DFT results

1. Co₅NiB₂ (C2, #5): PET-OMat-S (machine-learned potential) (remark: doubtful: the cell's symmetry or starting geometry may have kept it from a lower structure) mixing energy relative to Ni₃B and Co₃B in the I-42m structure 15.06 meV/atom
2. CoNi₂B (P1, #1): HISS (remark: doubtful: it includes the strain energy of another functional's geometry) mixing energy relative to Ni₃B and Co₃B in the I-42m structure -103.1 meV/atom
3. Co₅Ni₇B₄ (P1, #1): HSE06 hybrid DFT (remark: doubtful: it includes the strain energy of another functional's geometry) mixing energy relative to Ni₃B and Co₃B in the I-42m structure -24.21 meV/atom